[r2SCAN with semicore states] a-InGaZnO₄ at a low density of 5.24 g/cm³, Zn atom (bonded to 4 O at 1.92 to 2.07 Å), defect-free, melt-quenched sample 5 (remark: such values missed their lab check; a learned potential made the glass): C_Q(⁶⁷Zn) = -16.4 MHz